Computed values

| Formula | Symmetry | System | Method | Remark | Surface energy σ [J/m^2] |
|---|---|---|---|---|---|
| S (01-12) | R-3 | - | r2SCAN+D4 | - | 0.1 |
| YZrMn2C2 (103) | P-4m2 | - | r2SCAN+rVV10 | - | 1.9 |
| FeCoP | P-62m | (11-21) surface | r2SCAN | - | 1.6 |
| Rh2BeAl | P4/mmm | (110) surface | r2SCAN | - | 2.4 |
| Fe2AsP (001) | P21/m | - | PBEsol | - | 1.8 |
| Zn2Co3AlS8 (100) | P-43m | no spin | r2SCAN | may be polar | 0.9 |
| Ca2Ni2O5 (100) | Pbam | - | r2SCAN | - | 1.3 |
| PaRu3B | Pm-3m | (111) surface | r2SCAN | - | 2.5 |
| ThFe2Ge2 (116) | I4/mmm | - | r2SCAN | - | 1.3 |
| CaHgPoTe (102) | Pmmm | - | r2SCAN+rVV10 | - | 0.5 |
| MgFe2Ir4Al (103) | P4mm | - | r2SCAN | - | 2.6 |
| TiTcO4 (110) | I41md | - | r2SCAN | - | 1.3 |
| Fe7Al (110) | Im-3m | - | r2SCAN | - | 2.4 |
| MgTe (10-13) | P6422 | - | r2SCAN+rVV10 | perhaps lowered by a distortion | 0.5 |
| Ti2V (20-21) | P-3m1 | - | r2SCAN+D4 | - | 2.0 |
| AuBe | P213 | (100) surface | r2SCAN | - | 1.1 |
| La3Ru2In3 (100) | C2/m | - | r2SCAN | - | 0.7 |
| AcAgS2 (01-18) | R-3m | - | r2SCAN+rVV10 | - | 0.5 |
| melilite-type Sr2MgSi2O7 (101) | - | - | r2SCAN | - | 1.1 |
| CsAgMoS4 (100) | P4/n | - | r2SCAN+rVV10 | - | 0.2 |
| BaAgAs | P63/mmc | (11-24) surface | r2SCAN | - | 0.7 |
| Hf3Zn11 | Immm | (010) surface | r2SCAN | - | 1.4 |
| CaBe(CO3)2 (110) | Pc | - | r2SCAN | - | 0.6 |
| K8Ag2MoS8 (10-1) | C2 | - | r2SCAN | perhaps lowered by a distortion | 0.3 |
| VPd6Sb (110) | Fm-3m | - | r2SCAN | - | 1.6 |
| ZrFe2Co6Al3 (110) | Immm | - | r2SCAN | - | 2.5 |
| Be4Ni3Al5O16 (111) | C2/m | - | r2SCAN | - | 1.3 |
| NaBaP (10-10) | P63/mmc | - | r2SCAN | - | 0.5 |
| CuV8O20 (001) | Pmm2 | - | r2SCAN | perhaps lowered by a distortion | 0.2 |
| LiB2H7 (100) | P4122 | - | r2SCAN | - | 0.1 |
| NiGa (10-10) | P6/mmm | no spin | r2SCAN | - | 1.7 |
| Mn7Ir | Fm-3m | (100) surface | r2SCAN | - | 2.0 |